With DFT-r2SCAN, we obtain for the (010) surface of InGa2Al2As5 in Cm (4.1 Å film) an ionisation energy of 5.6 eV. With DFT-r2SCAN, we obtain for the (110) surface of AlN in Fm-3m (12.9 Å film) an ionisation energy of 4.7 eV. Measurements on AlN (P63mc) find an ionisation energy of 9.5 eV (air-exposed epitaxial film, unchanged after sputter and anneal, synchrotron ARUPS). Calculations on the (010) surface of MgZnO2 in Cm (6.5 Å film) with DFT (LDA) yield an ionisation energy of 5.9 eV. Calculations on a (010)-oriented monoclinic ordered Sn$_{0.2}$Ge$_{0.8}$S$_{0.2}$Te$_{0.8}$ surface in Cm (t$_{film}$ = 6.3 Å) with HSE06@PBE yield an ionisation energy of 5.1 eV. With PBEsol+D3, we obtain for the (110) surface of RbCl in Pm-3m (16.5 Å film) an ionisation energy of 5.1 eV. Calculations on a (11$\bar{2}$0)-oriented rhombohedral ordered Ga$_{0.5}$Al$_{0.5}$P surface in R3m (t$_{film}$ = 3.9 Å) with HSE06@PBE yield an ionisation energy of 6.3 eV. Calculations on a (100)-oriented tetragonal CuIn$_{2}$PS$_{2}$ surface in I$\bar{4}$m2 (t$_{film}$ = 8.0 Å) with revPBE yield an ionisation energy of 4.7 eV. With HSE06@PBE, we obtain for a (11$\bar{2}$0)-oriented trigonal GaAl$_{2}$P$_{3}$ surface in P3m1 (t$_{film}$ = 7.7 Å) an ionisation energy of 6.1 eV. With DFT (LDA), we obtain for a free-standing 2D crystal of rhombohedral BiSbTe$_{3}$ in R3m (2 monolayers) (remark: doubtful) an ionisation energy of 5.0 eV. Calculations on a free-standing 2D crystal of Pt$_{3}$Se$_{4}$S$_{2}$ with DFT-PBE yield an ionisation energy of 5.9 eV. Calculations on a (010)-oriented orthorhombic zinc silicate surface in Pbam (t$_{film}$ = 4.7 Å) with PBE0 yield an ionisation energy of 6.4 eV. Calculations on the (110) surface of rock-salt PbSe in Fm-3m (8.6 Å film) with DFT-PBEsol yield an ionisation energy of 4.7 eV. With DFT-r2SCAN, we obtain for a (001)-oriented CdSb-type zinc monoarsenide surface (t$_{film}$ = 3.8 Å) an ionisation energy of 4.9 eV. Calculations on the (010) surface of HfTiO4 in P21/c (9.5 Å film) with WC yield an ionisation energy of 7.6 eV. Calculations on a free-standing 2D crystal of rhombohedral Sb$_{2}$STe$_{2}$ in R3m (1L) with PBE+D3(BJ) (remark: doubtful) yield an ionisation energy of 4.8 eV. Calculations on a free-standing 2D crystal of 1T-hafnium disulfide in P$\bar{3}$m1 (1L) with DFT-PBE yield an ionisation energy of 6.6 eV. Calculations on a (110)-oriented cubic boron nitride surface in F$\bar{4}$3m (t$_{film}$ = 6.4 Å) with HSE03 yield an ionisation energy of 7.3 eV. Calculations on a (001)-oriented ST12 germanium surface (slab thickness 10.7 Å, H-passivated) with DFT-HSE06 yield an ionisation energy of 5.4 eV. With DFT-PBEsol, we obtain for the (110) surface of KNaSe in F-43m (7.7 Å film) an ionisation energy of 4.0 eV. With DFT-PBEsol, we obtain for a (100)-oriented tetragonal ordered Ga$_{0.2}$Al$_{0.8}$As surface in I$\bar{4}$ (t$_{film}$ = 18.0 Å) an ionisation energy of 5.0 eV. With r2SCAN+D3(BJ), we obtain for a free-standing 2D crystal of rhombohedral BiSbSTe$_{2}$ in R3m (3 monolayers) (remark: doubtful) an ionisation energy of 4.8 eV. With HSE06@PBE, we obtain for a free-standing 2D crystal of orthorhombic ordered SnS$_{0.5}$Se$_{0.5}$ in Amm2 (2 monolayers) (remark: doubtful) an ionisation energy of 4.5 eV. With DFT-PBEsol, we obtain for a (111)-oriented cubic strontium fluoride surface in Fm$\bar{3}$m (t$_{film}$ = 16.6 Å) an ionisation energy of 7.8 eV. Experiment gives SrF2 (Fm-3m) an ionisation energy of 10.96 eV (printed as work function, Fermi energy plus half the gap). With DFT-r2SCAN, we obtain for the (100) surface of Cd2ZnSSe2 in I-4m2 (10.5 Å film) an ionisation energy of 5.9 eV.